Simulation summary

Formula; Case; Method; Remark; Singlet-to-triplet excitation energy [eV]
vacuum-separated ZrO2 (-101) slab containing 8 cation layers and constructed from the monoclinic structure (space group P21/c); 1 O adsorbed as peroxide per 35 Å² cell on each surface; r2SCAN+rVV10; "not checked against measurements; rough"; 3.3
vacuum-separated Hf0.5Zr0.5O2 (010) slab containing 6 cation layers and constructed from the monoclinic structure (space group P21/c); Hf and Zr occupying alternate planes, O adatoms in a peroxide configuration, 2 per side per 27 Å² surface cell; r2SCAN+rVV10; "not checked against measurements; rough"; 4.1
vacuum-separated HfO2 (011) slab containing 8 cation layers and constructed from the monoclinic structure (space group P21/c); 3 O adsorbed as peroxide per 37 Å² cell on each surface; r2SCAN+rVV10; "not checked against measurements; rough"; 3.3